Calculated properties

According to vdW-DF3-opt1, Y$_4$AlS$_3$ [I4/mmm, #139] has an average DOS within approximately ±0.2 eV of the Fermi level of 0.299 states/eV per atom.
According to v2-sregTM, Hf2CrIr2CuGa2 [P-4m2] has an average DOS within approximately ±0.2 eV of the Fermi level of 0.434 states/eV per atom, a spin polarisation in the vicinity of the Fermi level of -36.82 % and a maximum local spin moment of 1.904 μ_B.
According to DFT-LDA, HfTi$_5$Sn$_4$ [P4/m, #83] (-0.75% isotropic strain within the (001) plane) has an average DOS within approximately ±0.2 eV of the Fermi level of 0.985 states/eV per atom.
According to BEEF-vdW, Mn$_7$Al$_2$ [P$\bar{3}$m1, #164] (remark: doubtful) has an average DOS within approximately ±0.2 eV of the Fermi level of 0.929 states/eV per atom, a spin polarisation in the vicinity of the Fermi level of 80.26 % and a maximum local spin moment of 2.450 μ_B.
At the GGA-PBEsol level, VW$_8$ [I4/mmm, #139] ([100]–[001] shear strain: +5.4%) shows an average DOS within approximately ±0.2 eV of the Fermi level of 0.409 states/eV per atom, a strain energy of 19.62 meV atom⁻¹ and a shear component of the stress tensor of 7.593 GPa.
According to GGA-PBEsol, BaBiN$_3$ [Pm$\bar{3}$m, #221] (constrained to the BaBiO$_3$ lattice) has an average DOS within approximately ±0.2 eV of the Fermi level of 1.107 states/eV per atom, a polycrystalline shear modulus in the Voigt-Reuss-Hill approximation of 33.90 GPa, an isotropic Young's modulus in the Voigt–Reuss–Hill (VRH) scheme of 91.12 GPa, a stiffness matrix element C11 of 220.2 GPa, a stiffness matrix element C12 of 35.89 GPa and a stiffness matrix element C44 of 14.69 GPa.
At the WC level, NiTaNb$_2$W$_4$ [C2/m, #12] (-3% isotropic strain within the (001) plane) shows an average DOS within approximately ±0.2 eV of the Fermi level of 0.772 states/eV per atom.
At the DFT-LDA level, In$_2$Ge [Fm$\bar{3}$m, #225] (remark: doubtful) shows an average DOS within approximately ±0.2 eV of the Fermi level of 0.224 states/eV per atom and a Fermi velocity averaged over the Fermi surface of 9.193 10⁵ m/s.